Computed values

Q: What does PET-MAD-S 1.6 (machine-learned potential) give for trigonal GaIn₂PAs₂ (space group P3m1)?
A: The lowest optical phonon at the zone centre (negative if imaginary) is 31.59 cm⁻¹.

Q: What does MACE-MPA-0 (machine-learned potential) give for rhombohedral NbLuC₂ (space group R-3m)?
A: The lowest optical phonon at the zone centre (negative if imaginary) is 126.4 cm⁻¹.

Q: What does LDA give for 1T-TiSe2 (space group P-3m1) (+0.75% biaxial strain in the (0001) plane)?
A: The lowest optical phonon at the zone centre (negative if imaginary) is 143.7 cm⁻¹.

Task: estimate the PBEsol result for cubic HfNF (space group F-43m) (-3.6% uniaxial strain along [111]).
Answer: lowest optical phonon at the zone centre (negative if imaginary) 244.9 cm⁻¹ and mean electronic relative permittivity 6.124

Q: What does SevenNet-0 (machine-learned potential) give for beta-tin nitride?
A: The lowest optical phonon at the zone centre (negative if imaginary) is 54.08 cm⁻¹.

Task: estimate the Stillinger-Weber (force field) result for rhombohedral ZnHgSSe (space group R3m) (-3.6% uniaxial strain along [0001]).
Answer: lowest optical phonon at the zone centre (negative if imaginary) 74.84 cm⁻¹

Task: estimate the PBEsol result for GaAlAsSb (space group R3m) (+2% uniaxial strain along [0001], other dimensions held).
Answer: lowest optical phonon at the zone centre (negative if imaginary) 56.09 cm⁻¹

Task: estimate the PBEsol result for YBi2O4Cl (space group P4/mmm) (+1.5% biaxial strain in the (110) plane).
Answer: lowest optical phonon at the zone centre (negative if imaginary) 53.83 cm⁻¹, mean electronic relative permittivity 5.666 and long-wavelength refractive index (mean over directions) 2.380

Q: What does SevenNet-l3i5 (machine-learned potential) give for trigonal ZrSiC₂ (space group P3m1)?
A: The lowest optical phonon at the zone centre (negative if imaginary) is 17.49 cm⁻¹.

Task: estimate the PBE result for a nanosheet of BN (boron nitride) (+2.4% uniaxial strain along a shortest lattice vector, other dimensions held).
Answer: lowest optical phonon at the zone centre (negative if imaginary) 807.3 cm⁻¹

Task: estimate the PET-OMat-S (machine-learned potential) result for orthorhombic MoTe₂ (molybdenum ditelluride) (space group Pnnm).
Answer: lowest optical phonon at the zone centre (negative if imaginary) 80.57 cm⁻¹

Task: estimate the Stillinger-Weber (force field) result for rhombohedral ordered Cd₀.₅Hg₀.₅S (space group R3m) (+0.5% uniaxial strain along [11-20]).
Answer: lowest optical phonon at the zone centre (negative if imaginary) 74.29 cm⁻¹